Formula  Space group  Case  Method  Remark  Result
stibnite (diantimony trisulfide)  -  point defect Fᵢ  HSE06 hybrid DFT  a lower state may be missing; the guest may have taken a host atom's site; this method missed its lab check  highest stable charge state 5 e
a Si vacancy near the interface of HfO2/SiO2 on Si(001)  -  3.0 Å into the Si from interface 1, the upper (001) face of Si against SiO2, at a site bonded to 4 Si  HISS  one site in one model; a nearby site is lower; a lower state of another sort isn't counted; the same calculation in HSE06 missed its lab check  trap energy ET − EV for the 0/-1 transition, referenced to the Si valence band 0.74 eV
monoclinic hafnium(IV) oxide  #14  S_O–Sr_Hf complex, charge +1, spin 1/2, on the O site with 3 Hf at a mean 2.08 Å, about C1 symmetry, nucleus: Hf with 6 O at 2.02 to 2.21 Å and 1 S at 2.49 Å, 2.49 Å from the atom with the most spin  HSE06 hybrid DFT  this charge is never the stable one; the isotropic part lacks core polarization  ¹⁷⁷Hf HFC principal value Aii (lowest in magnitude) -10.2 MHz; intermediate-magnitude principal value of the ¹⁷⁷Hf hyperfine tensor -11.8 MHz; largest-magnitude principal value of the ¹⁷⁷Hf hyperfine tensor -13.4 MHz
protonolysis reaction IrCl₃(g) + H₂O₂(g) → Ir(OOH)Cl₂(g) + HCl(g)  -  -  CCSD(T)//ωB97X-D3(BJ)  the same calculation in ωB97M-V missed its lab check on transition metals' reaction enthalpies; a large T1 diagnostic; a ground state's spin is unsure; strong spin-orbit coupling is left out  heat of reaction ΔH at 298 K 6.1 kJ/mol
elementary step CH₂OH* → CHOH* + H* on the Si-terminated ZrSi₂(021) surface, axes c < a < b  -  -  rev-vdW-DF2  this method missed its lab check  reaction barrier measured from the adsorbed reactant 1.17 eV
the reaction TiBr4(g) + 2 SiH3Cl(g) → TiSi2(s) + 4 HBr(g) + 2 HCl(g)  -  -  RPBE//rev-vdW-DF2  this method missed its lab check, putting depositions too far uphill  reaction energy (electronic) 4.56 eV; reaction free energy at 200 °C with each gas at 1 bar 2.75 eV; reaction free energy at 300 °C with each gas at 1 bar 2.40 eV; reaction free energy at 400 °C with each gas at 1 bar 2.05 eV
a-In-Ga-O (cation ratio In:Ga = 1:5)  -  Ga atom (neighbours O at 1.78, 1.85, 1.91 and 1.96 Å; nearest metal In at 3.10 Å; 1.64 Å from the defect) at an O vacancy (charge +2; the missing O was bonded to 3 Ga; nearest metals Ga at 1.6 Å, Ga at 2.4 Å, Ga at 3.1 Å, In at 3.3 Å and Ga at 3.6 Å)  r2SCAN meta-GGA  such values missed their lab check; a learned potential made the glass; includes a lasting rearrangement of the glass  ⁷¹Ga NMR quadrupolar coupling parameter C_Q 33.7 MHz; electric-field-gradient (EFG) asymmetry η 0.70
Ti (titanium)  #194  close-packed ledges of alternating A and B character on the (0001) surface plane, stepped (0 1 -1 11) face without reconstruction, monolayer steps, 13.8 Å terrace width, two alternating step edges averaged  r2SCAN+rVV10 on rescaled PBEsol geometries  this method missed its lab check; run without spin, though a magnetic state lies lower  step energy per repeat unit along the edge 222 meV; step line energy 75.7 meV/Å
α-quartz SiO2(10-10) with 7.6 vicinal silanols per nm²  -  etch step (*O)SiF3 + H2O(g) → *OH + SiF3(OH)(g) (H2O breaking the last Si-O back bond; once the site has reacted with 2 HF), 1.31 nm² cell  transition-state theory on RPBE//r2SCAN+rVV10  r2SCAN+rVV10 missed its lab check on barriers  log base 10 of the number of barrier crossings per second per open site from the gas at 25 °C and 1 Torr -17.4; log base 10 of the number of barrier crossings per second per open site from the gas at 250 °C and 1 Torr -9.4; log base 10 of the number of barrier crossings per second per open site from the gas at 600 °C and 1 Torr -5.1; common logarithm of the rate coefficient in s⁻¹ for crossing the barrier from the adsorbed state at 25 °C -10.7; common logarithm of the rate coefficient in s⁻¹ for crossing the barrier from the adsorbed state at 250 °C -1.1
short-circuited RuAl(110)/wurtzite ZnO(0001)/RuAl(110) capacitor  -  8-cation-layer film, RuAl (CsCl structure) strained to the film lattice, abrupt monodomain model, polarization pointing from the first layer to the last  r2SCAN+rVV10  not checked against measurements; the electrode is strained by up to 6.2%; an electrode reconstructed  out-of-plane polar cation–anion displacement in cation layer 7 0.65 Å; out-of-plane polar cation–anion displacement in cation layer 8 0.73 Å
substrate-free ZrO₂ film with a thickness of 6 cation layers, cut parallel to the (111) plane of the polar Pca21 crystal  -  polar axis c, with 1 × (OH⁻ added on the positive face and H⁺ added on the negative face), doped with 1 Ti for Zr per 46 Å² cell, dopants in the outermost cation layer at the polarization's positive face  one-shot HSE06 on r2SCAN+rVV10 orbitals and geometries  not checked against measurements; sensitive to the arrangement of H; the k-mesh can miss a band edge  ionization energy at the positive polar face 7.42 eV; ionization energy (IE) at the face with negative polarization charge 6.88 eV; electron affinity (EA) on the face with positive polarisation charge 2.27 eV; electron affinity of the negative polar surface 1.72 eV; computed band-gap energy (counting any surface states) 5.2 eV
alpha-gallium mononitride  -  S_N–V_N complex, charge +1, C1 symmetry, local vibrational mode: the 2nd highest of 3, in a phonon gap  r2SCAN meta-GGA  its lab check passed, but had no case like this  harmonic isotope shift for ³²S → ³⁴S at the S atom of the defect -8.7 1/cm
adlayer of Me-amd on Al/Cu-terminated η2-CuAl(001) (axes b < c < a)  -  1.48 nm² cell, Me-amd: N,N'-dimethylacetamidinate  optB88-vdW//rev-vdW-DF2  not checked against measurements  mean formation energy per adsorbate at 0.7 per nm², referenced to CH₄(g), NH₃(g) and H₂(g) 1.91 eV; mean formation energy per adsorbate at 1.4 per nm², referenced to CH₄(g), NH₃(g) and H₂(g) 1.93 eV; mean formation energy per adsorbate at 2.0 per nm², referenced to CH₄(g), NH₃(g) and H₂(g) 1.98 eV; mean formation energy per adsorbate at 2.7 per nm², referenced to CH₄(g), NH₃(g) and H₂(g) 2.00 eV; mean formation energy per adsorbate at 3.4 per nm², referenced to CH₄(g), NH₃(g) and H₂(g) 2.29 eV
amorphous Al₂O₃ surface with OH at an areal density of 7.2 nm⁻²  -  N atom (bonded to 2 C and Ta; one of 4 alike) of intact adsorbed Ta(NMe2)5, adsorbate coverage of 0.45 per nm²  r2SCAN on r2SCAN+rVV10 geometries  one small patch, and a learned potential made the glass; the surface is metastable, as it has a lower form; partly dissociated, with a bond stretched by over 18%; at best metastable, as a reacted form is lower; a bond of the surface opens  net Bader charge of the nitrogen atom in the ground state -1.28 e; net Bader charge of the core-ionized nitrogen atom, core-hole charge included -1.20 e; extra electrons in the adsorbate's Bader volumes with the core hole relative to the ground state (overestimate of charge transfer) 0.10; range of initial-state N 1s core-level shifts among like atoms (max − min) 0.41 eV
N in an interstitial site at the Σ5 (210)[001] symmetric tilt grain boundary of fcc Cu  -  nitrogen at an areal density of one atom per 0.14 nm² of interface, tensile loading normal to the interface at 0 K, no transverse strain allowed, 30-site bicrystal with a minimum width of 3.6 Å and interfaces 12 Å apart  r2SCAN meta-GGA  not checked against measurements; a rearranged structure's, as it gave way in part first, so it may depend much on the loading steps; usually a few % past an instability  maximum normal stress in a first-principles tensile test 17.1 GPa
Si₂N₂O (disilicon dinitride oxide)  -  Si knock-on, sinoite structure with axes ordered c < b < a, struck atom with 3 N and 1 O neighbours, 200-atom supercell at 0 K, kicked along [0.4 -1 0.14], 32° from pointing at a bonded neighbour, on a path that misses the Si atom 3.0 Å ahead by 0.5 Å  r2SCAN molecular dynamics  not checked against measurements  E_stored (relaxed defects, E_PKA = 56.3 eV) 4.91 eV; E_stored (relaxed defects, E_PKA = 61.6 eV) 15.74 eV